Q: What does GGA-PBEsol give for Mg6InAl [P4/mmm]?
A: The enthalpy of formation is -0.05 eV atom⁻¹.

Task: estimate the LDA result for YCo2As2 [I4/mmm].
Answer: enthalpy of formation -0.81 eV atom⁻¹

Task: estimate the r²SCAN result for LaAlBi2 [P6/mmm].
Answer: enthalpy of formation -0.62 eV atom⁻¹

Task: estimate the GGA-PBEsol result for rhombohedral Zr₄SiN₅ [R-3m, #166].
Answer: enthalpy of formation -1.50 eV atom⁻¹

Task: estimate the LDA result for tetragonal Nb₄MoGe₃ [I4/mcm, #140] (remark: doubtful: it includes the strain energy of another functional's geometry).
Answer: enthalpy of formation -0.49 eV atom⁻¹

Q: What does r²SCAN give for trigonal Mg₃SeTe₂ [P-3m1, #164]?
A: The enthalpy of formation is -1.11 eV atom⁻¹.

Q: What does GGA-PBEsol give for monoclinic Gd₂CuPtAl₈Ge₄ [C2/m, #12]?
A: The enthalpy of formation is -0.53 eV atom⁻¹.

Q: What does vdW-DF2 give for rhombohedral Pd₃Sn₄ [R-3m, #166]?
A: The enthalpy of formation is -0.30 eV atom⁻¹.

Q: What does HSE give for monoclinic MgVS₂ [C2/m, #12]?
A: The enthalpy of formation is -1.56 eV atom⁻¹.

Task: estimate the HSE result for trigonal Ba₃RuFe₂S₉ [P-3m1, #164] (remark: doubtful).
Answer: enthalpy of formation -1.00 eV atom⁻¹

Task: estimate the HSE result for rhombohedral Sc₂MoS [R-3m, #166].
Answer: enthalpy of formation -0.70 eV atom⁻¹

Q: What does r²SCAN give for hexagonal Bi₂CN₂O₂ [P6₃/mmc, #194]?
A: The enthalpy of formation is -0.56 eV atom⁻¹.